The initial uptake of tetrakis(dimethylamido)hafnium after the inhibitor pyrrole (100 Pa; a layer with a one-molecule gap in each cell wherever it stays) on bare W(110) vs. amorphous Si3N4, NH2 and NH densities 4.3 and 4.3 nm⁻² (gas-phase precursor at a pressure of 10 Pa) was studied in transition-state theory on rev-vdW-DF2//r2SCAN+rVV10 (no better than guessing on published processes) (remark: this method missed its lab check on sticking probabilities; first steps on ideal surfaces, not a film's selectivity; one patch of a glass that a learned potential made; the slab has a lower form; this approach missed its lab check on selectivity; uptake on Si3N4 is rough; uptake on W(110) may be too low), where its lg of the substrate-to-substrate uptake rate ratio, W(110) divided by Si3N4, T = 150 °C equals 1.9, its lg of the substrate-to-substrate uptake rate ratio, W(110) divided by Si3N4, T = 250 °C equals 1.5 and its lg of the substrate-to-substrate uptake rate ratio, W(110) divided by Si3N4, T = 350 °C equals 1.3.